With ωB97X-D3(BJ), we obtain for gaseous GeBr3⁻ (singlet, anion of: tribromogermyl radical) a q$_{Hirshfeld}$(Ge) of 0.05 e and a Hirshfeld charge q(Br) per atom of -0.35 e.